DFT results

According to DFT-HSE06, Zn on Si's site near the interface of amorphous SiO2 on amorphous InGaZnO4 (model 2) (5.7 Å into the amorphous SiO2 from interface 2, at a site bonded to 4 O) (remark: one site in one model; shallow levels aren't counted) has an equilibrium trap charge state with EF at Ev of a-InGaZnO4 of 0.00 e and a defect charge state with the Fermi level at the conduction band edge of amorphous InGaZnO4 of -2 e.
According to DFT-r2SCAN, an In atom (neighbours O at 2.06, 2.08, 2.16, 2.25 and 2.40 Å; nearest metal Zn at 3.23 Å; 2.36 Å from the defect) at interstitial H (charge +1; as a hydroxyl; nearest metals In at 2.4 Å, Zn at 2.4 Å, Zn at 2.5 Å, Zn at 2.6 Å and Zn at 2.7 Å) in amorphous InGaZnO_x (In/Ga/Zn molar ratio 2/1/3) (remark: not checked against measurements; a learned potential made the glass; without the cell's charged background, about 0.2 eV higher per unit of positive charge; with the core hole its sign may differ) has an In 1s BE shift (initial state only) vs. mean In BE of the defect-free film of 0.67 eV and an In 1s binding energy shift without final-state effects, relative to the same atom in the absence of the defect of 0.38 eV.
At the DFT-r2SCAN level, nickel in an interstitial position (Ni_{i}) in tungsten trioxide (WO3) [#14] (remark: a lower state may be missing) shows an unpaired electron count at charge +4 of 0.0, an unpaired electron count at charge +3 of 1, an unpaired electron count at charge +2 of 2, an unpaired electron count at charge +1 of 1 and an unpaired electron count at charge 0 of 2.
According to HSE06 on r2SCAN geometries, O on P's site at the P core of the 30° Shockley partial in GaP [F-43m] (Burgers vector 1/6⟨112⟩, line along ⟨110⟩, glide plane (111), core structure: glide set, with its core atoms paired along the line, one defect per 15.4 Å of line) (remark: not checked against measurements) has a ground-state charge of the core-segregated defect with EF at the middle of the band gap of -1 e, a most stable charge state in the bulk with the Fermi level at mid-gap of 1 e, a Fermi level above the bulk VBM at which the defect in the bulk changes between charge states +1 and 0 of 1.39 eV and a Fermi level above the bulk VBM at which the defect in the bulk changes between charge states 0 and -1 of 1.48 eV.